Simulation summary

Q: What does r2SCAN meta-GGA give for antiperovskite La$_3$AlN (space group Pm$\bar{3}$m, #221)?
A: The bulk modulus is 69 GPa.

Q: What does r2SCAN meta-GGA give for CuRuO$_3$ (space group P2$_1$/c, #14)?
A: The largest atomic moment is 0.86 μB and the magnetisation is 0.00 T.

Task: estimate the r2SCAN meta-GGA result for Sr$_3$LaFe$_4$Zn$_4$As$_8$ (space group P4mm, #99).
Answer: net magnetic moment 0.00 μB per atom

Task: estimate the r2SCAN meta-GGA result for RuCuZn$_2$ (space group Fm$\bar{3}$m, #225).
Answer: density 9.53 g/cm³, cohesive energy 3.34 eV/atom and states at Fermi level 0.248 per eV per atom